Computed values

zinc-blende GaAs in F-43m, Si on As's site next to Si on As's site, charge 0 by r²SCAN (remark: such values missed their lab check; the ground state's spin is unsure; one k-point can split like atoms by about 0.3 eV) => initial-state As 3d binding-energy shift from the perfect crystal (mean over 2 atoms 3.5 Å from the defect's centre, the lower in value of 2 sorts there) -0.17 eV, initial-state As 3d binding-energy shift from the perfect crystal (one atom 3.5 Å from the defect's centre, the higher in value of 2 sorts there) -0.10 eV, initial-state As 3d binding-energy shift from the perfect crystal (mean over 2 atoms 4.5 Å from the defect's centre) -0.13 eV, initial-state As 3d binding-energy shift from the perfect crystal (one atom 5.3 Å from the defect's centre) -0.06 eV, initial-state As 3d binding-energy shift from the perfect crystal (one atom 6.0 Å from the defect's centre) 0.03 eV
CuAu-I ordered In0.5Ga0.5As in P-4m2, Ag on the Ga site (AgGa), alternating In and Ga (001) planes (real alloy largely random), charge state -2 by r²SCAN (remark: such values missed their lab check; one k-point can split like atoms by about 0.3 eV) => initial-state As 3d binding-energy shift from the perfect crystal (mean over 4 atoms 2.5 Å from the defect's centre) -0.88 eV
AlAs, vacancy–H defect pair (V_As–H_i), defect charge of +2 by r²SCAN (remark: such values missed their lab check; one k-point can split like atoms by about 0.3 eV) => initial-state As 3d binding-energy shift from the perfect crystal (mean over 3 atoms 3.7 Å from the defect's centre) 0.47 eV, initial-state As 3d binding-energy shift from the perfect crystal (mean over 5 atoms 4.1 Å from the defect's centre) 0.76 eV, initial-state As 3d binding-energy shift from the perfect crystal (mean over 3 atoms 4.3 Å from the defect's centre) 0.82 eV